DFT results

the hafnium vanadium oxide HfVO$_3$ in R-3 was studied in r2SCAN+U, where its magnetic moment equals 0.00 μ_B/atom.
the copper aluminum nitride CuAlN$_2$ in I-42d was studied in r2SCAN+rVV10, where its magnetic moment equals 0.00 μ_B/atom.
Within r2SCAN+rVV10, the copper magnesium aluminum telluride CuMgAlTe$_3$ in C222$_1$ is found to have a magnetic moment of 0.00 μ_B/atom.
the magnesium titanium selenide Mg$_3$TiSe$_5$ in P2$_1$/m was studied in r2SCAN+rVV10, where its magnetic moment equals 0.00 μ_B/atom.
NaMnNbO3 in P3m1 was studied in r2SCAN+U, where its magnetic moment equals 0.00 μ_B/atom.
NiRh2Sb3 in P63/mcm was studied in r2SCAN+rVV10, where its magnetic moment equals 0.00 μ_B/atom.
the yttrium indium tungsten nitride YInW$_2$N$_6$ in P2$_1$/c was studied in r2SCAN, where its magnetic moment equals 0.00 μ_B/atom.
Within r2SCAN+rVV10, the magnesium ruthenium antimonide MgRu$_2$Sb in Fm-3m is found to have a magnetic moment of 0.00 μ_B/atom.
Within r2SCAN, Co$_3$Ni$_4$Pd intermetallic in R-3m is found to have a magnetic moment of 1.11 μ_B/atom.
Within r2SCAN, Ba$_2$Sb$_2$Te$_5$ in Pnnm is found to have a magnetic moment of 0.00 μ_B/atom.
Within r2SCAN, Ba2NiGe2P5 in P21/c is found to have a magnetic moment of 0.00 μ_B/atom.
Within r2SCAN, the yttrium cobalt titanium nitride Y$_2$CoTi$_2$N$_5$ in C2/c is found to have a magnetic moment of 0.00 μ_B/atom.
the sodium cadmium arsenide NaCdAs in Pnma was studied in r2SCAN+rVV10, where its magnetic moment equals 0.00 μ_B/atom.
LiCl in I-43d was studied in r2SCAN+rVV10, where its magnetic moment equals 0.00 μ_B/atom.
Within r2SCAN+rVV10, Ge$_2$S$_3$F$_2$ in R3c is found to have a magnetic moment of 0.00 μ_B/atom.
Within r2SCAN, Mn6GeSi in P4/mmm is found to have a magnetic moment of 0.28 μ_B/atom.
Within r2SCAN, Nb2Fe in P4/mmm is found to have a magnetic moment of 0.38 μ_B/atom.
tantalum trisulphide in P2$_1$/m was studied in r2SCAN+rVV10, where its magnetic moment equals 0.00 μ_B/atom.
rutile nickelous fluoride was studied in r2SCAN+U, where its magnetic moment equals 0.00 μ_B/atom.
Within r2SCAN+U, the copper cobalt indium oxide CuCoInO$_4$ in Cm is found to have a magnetic moment of 0.00 μ_B/atom.
Within r2SCAN, Sn$_2$SiO$_6$ in P2$_1$2$_1$2 is found to have a magnetic moment of 0.00 μ_B/atom.
the hafnium vanadium germanide Hf$_6$V$_2$Ge in P-3m1 was studied in r2SCAN, where its magnetic moment equals 0.00 μ_B/atom.
Within r2SCAN+rVV10, ZrRuF8 in P4/mmm is found to have a magnetic moment of 0.00 μ_B/atom.
Within r2SCAN+rVV10, SnSb2Se3S in Pmc21 is found to have a magnetic moment of 0.00 μ_B/atom.